Within HSE06 ΔSCF on r2SCAN+rVV10 geometries, a Ge atom (in GeH3; bonded to 3 H, and to O of the surface) of reacted GeH4 (split into GeH3 (on O) and H (on Zn)) on clean wurtzite ZnO(101̄0) (adsorbate coverage of 0.75 per nm²) (remark: not checked against measurements; a 3p hole stands in for the 3d one; other products may be lower) is found to have a Ge 3d5/2 chemical shift referenced to the germanium atom bonded to 4 H in the free GeH₄ molecule of -0.24 eV.

Within PBEsol ΔSCF on r2SCAN+rVV10 geometries, a Ge atom (in GeH3; bonded to 3 H, and to 4 Cu of the surface) of reacted GeH4 (split into GeH3 (on Cu) and H (on Cu)) on uncovered (100) face of copper (adsorbate coverage of 0.99 per nm²) (remark: not checked against measurements; a 3p hole stands in for the 3d one; other products may be lower) is found to have a XPS chemical shift of Ge 3d5/2 vs. Ge bonded to 4 H in GeH₄(g) (adsorbate-free surface work function added) of -2.53 eV.